Computed values

When V on Si's site with added H near the interface of nitrided SiO2 on the polar faces of 4H-SiC (3.1 Å into the 4H-SiC from interface 1, the Si face, (0001), of 4H-SiC against nitrided SiO2) is calculated with hybrid DFT (HSE06) (remark: one site in one model), the net spin polarization N↑ − N↓ in charge state -2 is 2 μ_B and the largest Hirshfeld atomic magnetic moment, on V, in charge state -2 is 1.78 μ_B.
We ran hybrid DFT (HSE06) on a Ga vacancy near the interface of Al2O3 on Ga-terminated GaAs(001) (3.2 Å into the GaAs from interface 1, the upper cation-terminated (001) face of GaAs against Al2O3, at a site bonded to 4 As) (remark: one site in one model; the defect moves or rebonds away from this site) and found that its net spin polarization N↑ − N↓ in charge state +1 is 0.00 μ_B and its d_min(As–As) across the vacancy, q = +1 is 2.48 Å.
We ran RPBE-D3(0) on r²SCAN+rVV10 geometries on one N atom on free-standing graphene with a divacancy whose 4 rim atoms each carry one H (where it lands) (remark: an electronic state is unsure) and found that its net spin moment is 0.99 μ_B, its m_opp,max within the PAW sphere is 0.12 μ_B and its largest magnitude among the atomic moments, PAW sphere is 0.43 μ_B.
When one H atom on free-standing monolayer h-BN with a four-atom hole (one B and its three neighbours) (at the transition state for passing through) is calculated with RPBE-D3(0) on r²SCAN+rVV10 geometries (remark: bonds of the sheet break open), the net spin moment is 1 μ_B.
When the O interstitial near the interfaces of a HfO2/SiO2/Si(110) gate stack (0.0 Å into the amorphous SiO2 from interface 1, the upper (110) face of Si against SiO2, bonded to 2 Si at charge +2, bonded to 2 Si at charge 0) is calculated with hybrid DFT (HSE06) (remark: one site in one model; its rebonding leaves an atom further out short of a bond; a charge may be bound only by the small cell), the net spin polarization N↑ − N↓ in charge state +2 is 0.00 μ_B, the shortest bond distance from the O atom, to a neighbouring Si, charge state +2 is 1.609 Å and the IAO charge of the O atom, charge state +2 is -0.89 e.
We ran hybrid DFT (HSE06) on carbon substituting for oxygen together with added hydrogen near the amorphous Al2O3/amorphous In3GaZn2O8 interface (5.3 Å into the amorphous In3GaZn2O8 from interface 1) (remark: one site in one model; the passivant doesn't stay bonded at the defect; its depth differs with its charge) and found that its net spin polarization N↑ − N↓ in charge state +5 is 0.00 μ_B.
We ran hybrid DFT (HSE06) on interstitially incorporated Ti close to where the SiO2 film meets the Si(001) substrate in model 2 (1.0 Å into the Si from interface 1, bonded to 3 O + 1 Si at charge +2, bonded to 3 O + 1 Si at charge -1) (remark: one site in one model) and found that its net spin polarization N↑ − N↓ in charge state 0 is 0.00 μ_B, its shortest bond distance from the Ti atom, to a neighbouring O, charge state 0 is 1.778 Å and its IAO charge of the Ti atom, charge state 0 is 1.25 e.
When interstitial oxygen near the interface between amorphous Al2O3 and bixbyite In2O3(001) (2.7 Å into the amorphous Al2O3 from interface 2, bonded to 1 Al + 1 In + 1 O at charge +2, bonded to 3 Al at charge -2) is calculated with hybrid DFT (HSE06) (remark: one site in one model; the defect moves or rebonds away from this site; its depth differs with its charge), the net spin polarization N↑ − N↓ in charge state -2 is 0.00 μ_B, the shortest bond distance from the O atom, to a neighbouring Al, charge state -2 is 1.759 Å and the IAO charge of the O atom, charge state -2 is -0.90 e.
We ran rev-vdW-DF2 on r²SCAN+rVV10 geometries on a single bromine atom on a pristine suspended single-layer 1H-WSe2 membrane (at the transition state for passing through) (remark: bonds of the sheet break open; new bonds form within the sheet) and found that its net spin moment is 1 μ_B, its m_opp,max within the PAW sphere is 0.10 μ_B and its largest magnitude among the atomic moments, PAW sphere is 0.24 μ_B.
We ran HSE06+D3(BJ) on W on Hf's site near the interface of amorphous HfO2 on monolayer WSe2 (5.9 Å into the amorphous HfO2 from interface 1, at a site bonded to 7 O) (remark: one site in one model) and found that its net spin polarization N↑ − N↓ in charge state -1 is 1 μ_B, its shortest bond distance from the W atom, to a neighbouring O, charge state -1 is 2.064 Å, its IAO charge of the W atom, charge state -1 is 1.32 e and its largest Hirshfeld atomic magnetic moment, on W, in charge state -1 is 0.85 μ_B.
When an O vacancy with 2 N in place of 2 O beside it near the interface of amorphous Al2O3 on β-Ga2O3(-201) (1.1 Å into the amorphous Al2O3 from interface 1) is calculated with hybrid DFT (HSE06) (remark: one site in one model; involves a charge at which two N have bonded as N2 or its anion; the defect moves or rebonds away from this site), the net spin polarization N↑ − N↓ in charge state +3 is 1 μ_B and the largest Hirshfeld atomic magnetic moment, on N, in charge state +3 is 0.60 μ_B.
We ran hybrid DFT (HSE06) on Hf_Si near the o-phase Hf0.5Zr0.5O2(100)/amorphous SiO2 heterointerface (2.1 Å into the amorphous SiO2 from interface 2, at a site bonded to 4 O) (remark: one site in one model; its depth differs with its charge) and found that its net spin polarization N↑ − N↓ in charge state +3 is 1 μ_B, its shortest bond distance from the Hf atom, to a neighbouring O, charge state +3 is 1.914 Å, its IAO charge of the Hf atom, charge state +3 is 1.68 e and its largest Hirshfeld atomic magnetic moment, on O, in charge state +3 is 0.51 μ_B.
When a missing oxygen atom with 2 added fluorine atoms near the monolayer-MoS2/amorphous-Al2O3 interface (1.5 Å into the amorphous Al2O3 from interface 1) is calculated with HSE06+D3(BJ) (remark: one site in one model), the net spin polarization N↑ − N↓ in charge state 0 is 0.00 μ_B.
When a near-interface V_O–F defect in the Al2O3/In0.5Ga0.5As(110) stack (0.3 Å into the amorphous Al2O3 from interface 1, the upper (110) face of In0.5Ga0.5As against Al2O3) is calculated with hybrid DFT (HSE06) (remark: one site in one model), the net spin polarization N↑ − N↓ in charge state +1 is 0.00 μ_B, the shortest bond distance from the F atom, to a neighbouring Al, charge state +1 is 1.787 Å and the IAO charge of the F atom, charge state +1 is -0.48 e.
When a gallium vacancy near the interface of HfO2 with the (110) surface of GaAs (1.1 Å into the GaAs from interface 2, the lower (110) face of GaAs against HfO2, at a site bonded to 3 As + 1 O) is calculated with hybrid DFT (HSE06) (remark: one site in one model; the defect moves or rebonds away from this site), the net spin polarization N↑ − N↓ in charge state 0 is 1 μ_B, the shortest distance between neighbouring atoms across the vacancy, O-As, charge state 0 is 3.34 Å and the largest Hirshfeld atomic magnetic moment, on As, in charge state 0 is 0.54 μ_B.
When oxygen vacancy with incorporated nitrogen near the interface between amorphous La2O3 and the amorphous SiO2 beneath it (1.8 Å into the amorphous La2O3 from interface 1) is calculated with hybrid DFT (HSE06) (remark: one site in one model; the passivant doesn't stay bonded at the defect; its depth differs with its charge), the net spin polarization N↑ − N↓ in charge state +4 is 1 μ_B, the shortest bond distance from the N atom, to a neighbouring O, charge state +4 is 1.321 Å, the IAO charge of the N atom, charge state +4 is 0.06 e and the largest Hirshfeld atomic magnetic moment, on N, in charge state +4 is 0.51 μ_B.
We ran hybrid DFT (HSE06) on missing O atom near the interface of amorphous La2O3 with amorphous HfO2 (2.2 Å into the amorphous HfO2 from interface 2, at a site bonded to 4 Hf) (remark: one site in one model) and found that its net spin polarization N↑ − N↓ in charge state 0 is 0.00 μ_B and its d_min(Hf–Hf) across the vacancy, q = 0 is 3.22 Å.
When Ti_W in free-standing monolayer 2H-WSe2 under 2% biaxial tensile strain is calculated with hybrid DFT (HSE06) (remark: the spin is unsure; such sites, shapes and spins missed their lab check), the spin magnetic moment per supercell, charge state +1 is 3 μ_B and the spin magnetic moment per supercell, charge state 0 is 2 μ_B.
We ran hybrid DFT (HSE06) on O-site N near the a-Al2O3/a-InGaZnO4 interface (5.2 Å into the amorphous Al2O3 from interface 2, at a site bonded to 3 Al) (remark: one site in one model) and found that its net spin polarization N↑ − N↓ in charge state +4 is 1 μ_B, its shortest bond distance from the N atom, to a neighbouring O, charge state +4 is 1.275 Å, its IAO charge of the N atom, charge state +4 is 0.15 e and its largest Hirshfeld atomic magnetic moment, on N, in charge state +4 is 0.57 μ_B.
We ran hybrid DFT (HSE06) on interstitial H near the SiO2/Si0.75Ge0.25(110) interface, with the Si0.75Ge0.25 strained to Si (2.2 Å into the Si0.75Ge0.25 from interface 1, bonded to 2 Si at charge +1, bonded to 1 Si at charge -1) (remark: one site in one model) and found that its net spin polarization N↑ − N↓ in charge state 0 is 1 μ_B, its shortest bond distance from the H atom, to a neighbouring Si, charge state 0 is 1.526 Å, its IAO charge of the H atom, charge state 0 is -0.10 e and its largest Hirshfeld atomic magnetic moment, on Si, in charge state 0 is 0.47 μ_B.
When an O vacancy close to the SiO2/Al0.25Ga0.75N interface for the two polar orientations of Al0.25Ga0.75N (3.6 Å into the amorphous SiO2 from interface 1, the metal face, (0001), of Al0.25Ga0.75N against SiO2, at a site bonded to 2 Si) is calculated with hybrid DFT (HSE06) (remark: one site in one model), the net spin polarization N↑ − N↓ in charge state +2 is 0.00 μ_B and the d_min(Si–Si) across the vacancy, q = +2 is 5.40 Å.
We ran hybrid DFT (HSE06) on a regular Si–Si bond near the relaxed Si0.5Ge0.5(001)/SiO2 interface (0.5 Å into the Si0.5Ge0.5 from interface 1, at a site bonded to 1 Ge + 1 O + 2 Si) (remark: one site in one model) and found that its net spin polarization N↑ − N↓ in charge state 0 is 0.00 μ_B and its shortest distance across the site, Si-Si (charge state 0) is 2.32 Å.
We ran hybrid DFT (HSE06) on interstitial-type O defect near the boundary of non-crystalline HfO2 on non-crystalline InGaZnO4 (3.2 Å into the amorphous HfO2 from interface 2, bonded to 1 Hf + 1 O at charge +2, bonded to 1 Ga + 2 In + 1 Zn at charge -2) (remark: one site in one model; the defect moves or rebonds away from this site) and found that its net spin polarization N↑ − N↓ in charge state 0 is 0.00 μ_B, its shortest bond distance from the O atom, to a neighbouring Hf, charge state 0 is 2.008 Å and its IAO charge of the O atom, charge state 0 is -0.85 e.
We ran hybrid DFT (HSE06) on missing O atom near the interface of amorphous HfO2 with amorphous Al2O3 (3.0 Å into the amorphous Al2O3 from interface 1, at a site bonded to 3 Al) (remark: one site in one model) and found that its net spin polarization N↑ − N↓ in charge state +2 is 0.00 μ_B and its d_min(Al–Al) across the vacancy, q = +2 is 3.31 Å.